Computed values

[r²SCAN] MgGa6Al in P4/mmm, at 2.5 GPa: mass density = 5.797 g cm⁻³, volumetric change = -3.621 %
[r²SCAN] HfTa₂Se₄ in C2/m, no. 12: mass density = 9.820 g cm⁻³, nearest-neighbor distance averaged over all atoms = 2.626 Å, lattice parameter a = 14.30 Å, lattice parameter b = 3.489 Å, lattice parameter c = 6.375 Å, conventional unit cell angle β = 114.4 degrees
[r²SCAN] ordered Sc₂Rh₄ZnIn₀.₅Ga₀.₅ in I4/mmm, no. 139: mass density = 8.970 g cm⁻³, nearest-neighbor distance averaged over all atoms = 2.684 Å, lattice parameter a = 6.247 Å, lattice parameter c = 12.51 Å, average of the 14 shortest interatomic distances from the In site = 2.912 Å
[r²SCAN] Cr₂ZrS₄ in C2/m, no. 12, alternating spin-up and spin-down (010) planes: mass density = 4.167 g cm⁻³, nearest-neighbor distance averaged over all atoms = 2.439 Å
[r²SCAN] LaAuSnS₃ in Cmcm, no. 63: mass density = 5.786 g cm⁻³, nearest-neighbor distance averaged over all atoms = 2.539 Å, lattice parameter a = 4.304 Å, lattice parameter b = 14.34 Å, lattice parameter c = 10.25 Å, average of the 6 shortest interatomic distances from the La site = 2.885 Å
[r²SCAN] Ti₃Nb₃Pt₂ in Pmm2, no. 25: mass density = 10.17 g cm⁻³, nearest-neighbor distance averaged over all atoms = 2.616 Å, lattice parameter a = 5.103 Å, lattice parameter b = 5.112 Å, lattice parameter c = 5.083 Å, average of the 14 shortest interatomic distances from the Ti site = 2.962 Å
[r²SCAN] Au₅Sn₄Bi in P3m1, no. 156: mass density = 11.29 g cm⁻³, nearest-neighbor distance averaged over all atoms = 2.815 Å, lattice parameter a = 4.651 Å, lattice parameter c = 13.10 Å, average first-shell bond length around the Sn site = 3.077 Å
[GGA-PBEsol] HgPtF₆ in R3̄, no. 148: mass density = 7.460 g cm⁻³, nearest-neighbor distance averaged over all atoms = 1.985 Å, lattice parameter a = 5.148 Å, average of the 6 shortest interatomic distances from the Pt site = 1.938 Å; vs observed: density = 7.55 g/cm³ (LiSbF6 type, powder), a = 5.132 Å (LiSbF6 type)
[GGA-PBEsol] Co₂FeAl in Fm3̄m, no. 225, biaxially strained by +2.4% in the (110) plane: mass density = 7.255 g cm⁻³, nearest-neighbor distance averaged over all atoms = 2.429 Å, shortest Al nearest-neighbour distance = 2.434 Å, longest Al bond length in the first coordination shell = 2.490 Å, strain perpendicular to the (110) plane = -1.493 %
[r²SCAN] FeIr₂Al₄ in P4₂/mmc, no. 131: mass density = 9.145 g cm⁻³, nearest-neighbor distance averaged over all atoms = 2.489 Å, lattice parameter a = 5.849 Å, lattice parameter c = 5.819 Å
[GGA-PBEsol] Ti₃Ga₇ in C2/m, no. 12: mass density = 6.908 g cm⁻³, nearest-neighbor distance averaged over all atoms = 2.673 Å, lattice parameter a = 14.50 Å, lattice parameter b = 3.825 Å, lattice parameter c = 5.548 Å, conventional unit cell angle β = 99.20 degrees
[GGA-PBEsol] GdScP₂ in R3̄m, no. 166: mass density = 5.404 g cm⁻³, nearest-neighbor distance averaged over all atoms = 2.698 Å, lattice parameter a = 3.862 Å, lattice parameter c = 18.85 Å, average of the 6 shortest interatomic distances from the Gd site = 2.791 Å